r2SCAN+rVV10//rev-vdW-DF2 predicts that the reaction Rh(CH2CHCHCH2)(Cp)* → Rh(cyclo[CCHCHCHCH])(CH2CHCHCH2)* + H* on Rh(111) precovered with 12.7 H per nm² (surface cell area 1.57 nm²) (remark: the same calculation in rev-vdW-DF2 missed its lab check on clean surfaces' barriers; the barrier may be too high, as the path starts above the reactants' lowest state; the slab's lower magnetic state isn't used) has an energy of the transition state relative to the gas-phase reactant of -0.73 eV and an energy of the transition state less that on the clean surface, both relative to the gas of 2.02 eV.

rev-vdW-DF2 predicts that SiH3N(CH3)2(ads) → SiH2N(CH3)2(ads) + H(ads) on Si-terminated tetragonal MoSi2(112), C6H6-precovered at 1.8 nm⁻² (surface cell area 1.65 nm²) (remark: this method missed its lab check on clean surfaces' barriers; the barrier may be too high, as the path starts above the reactants' lowest state; any barrier to entering the layer is left out) has an energy of the transition state relative to the gas-phase reactant of -0.10 eV.

RPBE//rev-vdW-DF2 gives cleavage of Si2Cl6* into SiCl2SiCl3* and Cl* on NiSi(111) with Ni/Si termination and 5.2 preadsorbed Cl per nm² (surface cell area 1.16 nm²) (remark: the barrier may be too high, as the path starts above the reactants' lowest state; the layer rearranges into a higher form than its reference, and a lower one may exist; the search may have missed a lower arrangement of the layer) an energy of the transition state relative to the gas-phase reactant of 2.91 eV and an energy of the transition state less that on the clean surface, both relative to the gas of 1.65 eV.

optB88-vdW//rev-vdW-DF2 gives Ir(CH2CHCH2)(CO)3(ads) → Ir(CH2CCH2)(CO)3(ads) + H(ads) on Ir(211) at a CH2CHCH2 precoverage of 2.2 nm⁻² (surface cell area 1.82 nm²) (remark: the same calculation in rev-vdW-DF2 missed its lab check on clean surfaces' barriers) an energy of the transition state relative to the gas-phase reactant of -2.97 eV and an energy of the transition state less that on the clean surface, both relative to the gas of 0.81 eV.

r2SCAN+rVV10//rev-vdW-DF2 predicts that the elementary step HCOOH* → CHOH* + O* on Mo(321) precovered with 2.4 cyclopentadienyl groups per nm² (surface cell area 1.67 nm²) (remark: the same calculation in rev-vdW-DF2 missed its lab check on clean surfaces' barriers; the layer has a lower arrangement that the search missed; any barrier to entering the layer is left out) has an energy of the transition state relative to the gas-phase reactant of -1.65 eV.

optB88-vdW//rev-vdW-DF2 gives the reaction Ru(Me-amd)2(CO)2* → Ru(Me-amd)(CO)2* + Me-amd* on Ru(10-15) precovered with 11.8 H per nm² (1.69 nm² cell, Me-amd: N,N'-dimethylacetamidinate) (remark: the same calculation in rev-vdW-DF2 missed its lab check on clean surfaces' barriers; the barrier may be far too high, as the path may not begin at the reactant's lowest pose; the saddle has no imaginary mode on a rigid slab; any barrier to entering the layer is left out) an energy of the transition state relative to the gas-phase reactant of -3.38 eV.

optB88-vdW//rev-vdW-DF2 predicts that cleavage of Si3H8* into SiH3SiHSiH3* and H* on CsCl-structured RuSi(110) with Ru/Si termination and 12.3 preadsorbed O per nm² (surface cell area 0.97 nm²) (remark: the same calculation in rev-vdW-DF2 missed its lab check on clean surfaces' barriers; the layer has a lower arrangement that the search missed; the barrier may be too high, as the path starts above the reactants' lowest state; the surface itself rearranges; counts from the reactant's rearranged layer; the top may be too high, as its layer is in a higher form than the reactant's; the search may have missed a lower arrangement of the layer; may include a further rebuilding of the surface; a lower path, on which other bonds change too, may exist; any barrier to entering the layer is left out) has an energy of the transition state relative to the gas-phase reactant of -0.01 eV.

RPBE//rev-vdW-DF2 gives the elementary step cyclo[C(CH2CH3)CH2CH2CH2CH]* → cyclo[C(CH2CH3)CH2CH2CHCH]* + H* on the Al/Ru-terminated RuAl(110) surface an energy of the transition state relative to the gas-phase reactant of 0.57 eV.

rev-vdW-DF2 predicts that the reaction AlH(CH3)2* → Al(CH3)2* + H* on Al-terminated θ-CuAl2(001) precovered with 9.6 Cl per nm² (1.46 nm² cell) (remark: this method missed its lab check on clean surfaces' barriers; the layer has a lower arrangement that the search missed; the surface itself rearranges; the layer rearranges into a higher form than its reference, and a lower one may exist; may include a further rebuilding of the surface; any barrier to entering the layer is left out) has an energy of the transition state relative to the gas-phase reactant of -0.95 eV.

optB88-vdW//rev-vdW-DF2 gives the reaction Co(CO)3(NO)* → Co(CO)3* + NO* on Co/Si-terminated CoSi(100) precovered with 5.1 CH3 per nm² (1.17 nm² cell) (remark: the same calculation in rev-vdW-DF2 missed its lab check on clean surfaces' barriers; the barrier may be too high, as the path starts above the reactants' lowest state; the saddle has no imaginary mode on a rigid slab; the surface itself rearranges; the layer rearranges into a higher form than its reference, and a lower one may exist; any barrier to entering the layer is left out; further bonds break past the saddle) an energy of the transition state relative to the gas-phase reactant of -1.84 eV.